r2SCAN gives InGaZnO₄:Zr (R3m, 25% substitution on the Zn site, [Zr] = 3.1×10²¹ cm⁻³) (crystal with Ga and Zn in separate layers, periodic array of neutral dopants, at the undoped r2SCAN lattice, no spin-orbit coupling) (remark: not checked against measurements) a Fermi level above the conduction band edge (undoped host with as many electrons in jellium) of 2.722 eV. r2SCAN gives silicon-doped GaAs (F-43m) with a dopant concentration of 8.1×10²⁰ atoms/cm³ (3.7% of the gallium replaced) (periodic array of neutral dopants, at the undoped r2SCAN lattice, no spin-orbit coupling) (remark: not checked against measurements; the sampled k-points may miss some valleys) a Fermi level above the conduction band edge (undoped host with as many electrons in jellium) of 0.776 eV.